{"compound": "B hopping along Si¹⁺-Si³⁺-O at a Si(001)/SiO2 interface, model A (entry 6: Si-Si 2.38 Å, Si-O-Si 134°) with charge +1", "method": "HSE06 (CP2K, on a learned potential's structure)", "diffusion barrier [eV]": 1.29}
{"compound": "O/Ti(1 ML)/Zr/Ti(0001) system subjected to +2% strain", "method": "the mean of r2SCAN and BEEF-vdW", "remark": "a layer is far from its own lattice", "adsorption energy of oxygen at a coverage of 1/4 ML [eV]": -6.33, "adsorption energy E_ads of the O added between 1/4 and 1/2 ML [eV]": -5.92, "ΔE for exchanging the top two layers in the presence of oxygen [eV/atom]": 0.16}
{"compound": "C for Ge in the film (site 1, with 3 Ge and 1 Si as neighbours) at a contact of amorphous Ti0.50(Si,Ge)0.50 on Si0.5Ge0.5, sample 17", "method": "r²SCAN", "change in volume relative to the undoped structure [Å³]": -19.8, "residual energy E_res after removing the dopant [eV]": 0.0022, "absolute residual volume change after dopant removal [Å³]": 0.31}
{"compound": "a Σ5(210) grain boundary in Ir with C in hole 1", "method": "r2SCAN (CP2K, on a learned potential's structure, mesh ang: 28, transmission mesh ang: 130)", "grain boundary specific resistivity [fΩ m²]": 0.688}
{"compound": "substitutional P on Si site 1 (4 Si neighbors) in layer 3 of the a-Ti0.50(Si,Ge)0.50/Si0.5Ge0.5 contact (sample 23)", "method": "HSE06+SOC", "segregation energy relative to the bulk [eV]": -0.78, "electron Schottky barrier shift ΔφBn [eV]": -0.720}
{"compound": "oxygen on a monolayer of Pt on Ag on Au(111)", "method": "RPA (VASP, free layers: 2, layers: 4)", "adsorption energy of oxygen at a coverage of 1/4 ML [eV]": -1.57, "adsorption energy E_ads of the O added between 1/4 and 1/2 ML [eV]": -0.86}
{"compound": "B_Si at the a-Ti0.50Si0.50/Si contact (sample 11, plane 2, site 1, neighbours: 1 Ti, 4 Si)", "method": "r2SCAN (VASP, relaxed, k points: 4)", "segregation energy relative to the bulk [eV]": -0.41, "electron Schottky barrier shift ΔφBn [eV]": 0.06, "change in volume relative to the undoped structure [Å³]": -14.1}
{"compound": "Ge jump along the O-Si⁴⁺-O unit around site 9 (Si-O-Si bond angles of 127° and 125°) in model D of the Si(110)-SiO2 interface", "method": "HSE06 (VASP, on relaxed structures, arrangements: 3, mesh: 1, relaxer: hse06, test path: True)", "diffusion barrier [eV]": 1.04}
{"compound": "(100) twist grain boundary (Σ5) of Cu decorated with C in interstitial void no. 1", "method": "LDA (SIESTA, on a learned potential's structure, single-ζ)", "grain boundary specific resistivity [fΩ m²]": 0.505}
{"compound": "(10-14) GB in Ru (configuration 2) with interstitial O at site 2", "method": "LDA (VASP, on a learned potential's structure, mesh ang: 32)", "ΔE_seg per defect [eV]": -2.48}
{"compound": "(10-11) ruthenium grain boundary with carbon atoms occupying interstices 1 and 3", "method": "HSE06 (VASP, on a learned potential's structure, coarse mesh)", "ΔE_seg per defect [eV]": -0.46, "specific grain-boundary energy [J/m2]": -0.51}
{"compound": "Σ17(410) grain boundary in Cu with S in hole 1 and O for its roomy atom", "method": "r²SCAN", "ΔE_seg per defect [eV]": -0.97, "specific grain-boundary energy [J/m2]": -0.2, "excess volume per unit area [Å]": 1.42}
{"compound": "Si0.5Ge0.5 contacted by amorphous Ti0.50(Si,Ge)0.50 with aluminum substituted for germanium at site 17 of the film (adjacent to 5 Ti, 1 Ge and 3 Si, wide sample 3)", "method": "a tunnelling model on HSE06+SOC", "log10(ρc [Ω·cm²])": -8.81}
{"compound": "B-on-Si substitution with 2 Ti, 2 Ge and 2 Si neighbours at the a-Ti0.33(Si,Ge)0.67-on-Si0.5Ge0.5 contact (layer 1, site 3, sample 4)", "method": "r²SCAN", "change in volume relative to the undoped structure [Å³]": -9.79, "residual energy E_res after removing the dopant [eV]": 0.00046, "absolute residual volume change after dopant removal [Å³]": 0.082}
{"compound": "O/Nb(110) after exposure to 100 L of O2 at 350 K", "method": "the mean of r2SCAN and BEEF-vdW", "remark": "a bulk oxide is more stable", "differential adsorption energy of atomic oxygen at the coverage reached [eV]": -3.55, "⟨E_ads(O)⟩ [eV]": -4.30}
{"compound": "oxygen on Pt(111) at +2% strain, after 1000 L of O2 at 250 K", "method": "kinetic Monte Carlo on r2SCAN (VASP)", "O_ads coverage [ML]": 0.24}